Simulation summary

Within DFT-LDA, a SnSSe (Se-Sn-S from the bottom) on HfSe₂ bilayer in AbC BcA stacking (bottom-up stacking notation, uppercase anions, strained into a commensurate 1×1 cell) (remark: not checked against measurements) is found to have an energy relative to AbC AbC stacking of 23.61 meV per unit cell, an interlayer spacing between the facing atomic planes of 2.987 Å, an electrostatic potential step (vacuum above minus below) of -416.3 mV, an interlayer shear mode of rigid layers of 11.8 cm-1 and an interlayer breathing mode of rigid layers of 30.0 cm-1. Within DFT (r2SCAN), a Ga atom (neighbours O at 1.81, 1.88 and 1.93 Å; nearest metal Ga at 2.79 Å; 1.62 Å from the defect) with the most spin in its sphere at an O vacancy with one H 3.0 Å away (charge 0; as H on metal; the missing O was bonded to 3 Ga; the metals nearest to the vacant site are Ga at 1.6 Å, Ga at 1.8 Å, Ga at 2.2 Å, Ga at 3.5 Å and Ga at 3.5 Å) in amorphous indium-gallium oxide (1:5 In:Ga) (remark: a learned potential made the glass; this form is never the stable one in HSE06) is found to have a net s spin on the atom (in its PAW sphere) of 0.104 electrons, a net p spin on the atom (in its PAW sphere) of 0.105 electrons and a net d spin on the atom (in its PAW sphere) of 0.012 electrons. Within harmonic transition-state theory on optB88-vdW//rev-vdW-DF2, the reaction Ru(acac)2(CO)2* → Ru(CH3C(O)CHC(CH2)O)(acac)(CO)2* + H* on Al/Ru-terminated RuAl(110) (acac: acetylacetonate) (remark: the same calculation in rev-vdW-DF2 missed its lab check on barriers) is found to have a log10 of the forward rate constant in s⁻¹ (200 °C) of 12.7, a log10 of the forward rate constant in s⁻¹ (300 °C) of 12.8, a log10 of the forward rate constant in s⁻¹ (400 °C) of 12.9, a log10 of the backward rate constant in s⁻¹ (300 °C, per site at unit coverages) of 3.7 and a log10 of the reaction probability per collision from the gas (300 °C) of 0.0. Al on Zr's site next to Ga on Hf's site in HfZrO4 in Pc (polar orthorhombic phase, Hf and Zr in alternate (001) planes, charge -1, spin 1/2, about C1 symmetry, nucleus: O with 1 Al at 1.98 Å, 1 Zr at 2.02 Å and 1 Hf at 2.10 Å, 2.52 Å from the atom with the most spin) was studied in r2SCAN on HSE06 geometries (remark: this charge is never the stable one; in a test radical the isotropic part was over 25% off the all-electron value), where its isotropic ¹⁷O hyperfine coupling a equals -15.9 MHz and its axial ¹⁷O hyperfine coupling b (A∥ = a + 2b) equals -12.7 MHz. Within RPBE, diffusion of the interstitial C along the coincidence interface of tetragonal MoSi2(110) with Ti(0001) (near-coincidence match 4:9, rotated through 0.1°, Ti layer strained in plane by 2.8% and 2.5%) (remark: the same calculation in r2SCAN missed its lab check; an idealized interface; the defect probably lies lower away from the interface) is found to have a migration barrier (along [-111]) of 1.31 eV, a migration barrier (in the plane, perpendicular to [-111]) of 1.31 eV, a migration barrier in the easiest direction minus the bulk's of 0.95 eV and a migration barrier in the easiest direction minus the bulk's, plus the segregation energy of -3.83 eV. Within RPBE, Ru substituting for Co at the coincidence interface of Si-terminated CoSi2(111) with Ru(0001) (one solute atom per 0.86 nm², matched at 7:13 surface cells, rotated by 5.2°, Ru strained by 2% and 2%) (remark: the same calculation in r2SCAN missed its lab check; an idealized interface, with no sites tried inside the Ru; the conductor would break within itself first) is found to have a Rice-Wang change in the work of separation per solute atom (negative if embrittling) (solute on the CoSi2 fracture surface) of 0.82 eV. Within r2SCAN+rVV10, an unsupported 10-cation-layer (110) film of zinc-blende GaN (space group F-43m) (planes indexed in a 4.5 × 4.5 × 4.5 Å lattice, (2×2) surface mesh, loading of 6 H₂O/57 Å² on each face) (remark: not checked against measurements) is found to have a surface stress along the cell's 6.37 Å edge (positive if tensile) of 0.14 N/m, a surface stress perpendicular to the cell's 6.37 Å edge (positive if tensile) of -0.33 N/m and a magnitude of the shear surface stress along the cell's 6.37 Å edge of 0.11 N/m. Within LDA + Kubo-Greenwood on PBEsol geometries, randomly distributed C interstitials in CoAl (cobalt aluminide) in Pm3̄m (6.1 per 100 host sites, ferromagnetic initial configuration, static lattice, directionally averaged) (remark: not checked against measurements; functionals differ widely on it; not fully relaxed) is found to have a residual resistivity of one spin channel alone (spin parallel to the starting moments) of 220 μΩ cm and a residual resistivity of one spin channel alone (spin antiparallel to the starting moments) of 300 μΩ cm. Within hybrid DFT (HSE06), the Mg_Si-Liᵢ associate in α-quartz silicon dioxide (q = 0, S = 1/2, approximately C1 symmetry) is found to have a net spin on all the Li atoms of 0.00 electrons, a net spin on all the Mg atoms of 0.00 electrons, a net spin on all the O atoms of 1.01 electrons and a net spin on all the Si atoms of -0.01 electrons. Within r2SCAN + T-matrix and Boltzmann transport, the point defect Siᵢ in bixbyite indium sesquioxide ([defect] = 1×10²⁰ cm⁻³, q = +4, ignoring scattering from mobile carriers) (remark: this method missed its lab check on dopants that give free carriers; the defect's scattering is probably a little low) is found to have a lattice thermal conductivity at 300 K (with only the defect's force-constant change, as if it had no mass) of 8.61 W/(m K). Cl transfer to the surface (Si2Cl6* → SiCl2SiCl3* + Cl*) on the Si-terminated NbSi2(10-12) slab with a preadsorbed F layer of 13.7 atoms nm⁻² (surface cell area 1.53 nm²) was studied in rev-vdW-DF2 (remark: this method missed its lab check on clean surfaces' barriers; the surface itself rearranges; may include a further rebuilding of the surface), where its activation barrier from the adsorbed reactant equals 2.12 eV and its energy of the transition state relative to the gas-phase reactant equals 1.60 eV. An O atom (of a hydroxyl; neighbours In at 2.21 Å (which has 6 O), In at 2.23 Å (6 O), In at 2.29 Å (6 O); H at 0.972 Å; 0.97 Å from the defect) at interstitial H (charge +1; as a hydroxyl; nearest metals In at 2.6 Å, In at 2.6 Å, In at 2.6 Å, Ga at 2.7 Å and In at 2.8 Å) in In-Ga-Zn oxide (amorphous, 3:1:1 metal atomic ratio) (1 eV broadening, energies calibrated against the measured ZnO peak) was studied in r2SCAN with half a core hole (remark: such values missed their lab check; a learned potential made the glass; includes a lasting rearrangement of the glass), where its onset of the O K-edge absorption (where the cross-section reaches 0.25 Mb) equals 533.79 eV, its centroid of the O K-edge absorption (over 528 to 548 eV) equals 539.73 eV, its peak energy of the O K-edge absorption (1st of 2 peaks) equals 537.2 eV and its peak energy of the O K-edge absorption (2nd of 2 peaks) equals 540.5 eV. Within HSE06 on r2SCAN+rVV10 geometries, t-ZrO₂ (P42/nmc) with 12.5% Al on cation sites, compensating O vacancies on 3.12% of O sites, and the dopants clustered on neighbouring sites (variable-cell relaxation to zero stress, Zr₂₈Al₄O₆₂ supercell) (remark: the same calculation in r2SCAN+rVV10 missed its lab check) is found to have an energy relative to the polar Pca21 phase of -11.5 meV per formula unit. the surface reaction Si₃H₈(ads) → SiH₃SiH₂SiH₂(ads) + H(ads) on Co/Si-terminated CoSi(100) with 13.7 Si adatoms per nm² (slab area 1.17 × 10⁻¹⁴ cm² per cell) was studied in RPBE//rev-vdW-DF2, where its reverse activation barrier from the separately adsorbed products equals 2.11 eV and its energy of the transition state relative to the gas-phase reactant equals 1.17 eV. Within r2SCAN-D4/SMD//B3LYP-D4, HF₂⁻ attack on a WO₂(OH)-OWO₂OH cluster representing WO₃ with W–O bond rupture in aqueous medium (1 further explicit water, [etchant] = 1 M, path with the metal binding the incoming group first) (remark: this method missed its lab check; the vibrations don't confirm a saddle; includes the metal's uptake of water; the metal may hold too few waters; with so few waters the separated reactants lie too high, so the etchant seems too reactive; forms with a further bridge, which can be much lower, were left out) is found to have a Gibbs energy of the first transition state relative to the separated reactants (W-F forms and H transfer, 25 °C) of -20.9 kJ/mol. Ti substituting for Re at the I2 intrinsic stacking fault on (0001) in Re (rhenium) in P6₃/mmc was studied in DFT (r2SCAN) (remark: this method missed its lab check), where its change in the fault energy per 1% of sites (estimated for a dilute random solution) equals -37.0 mJ/m².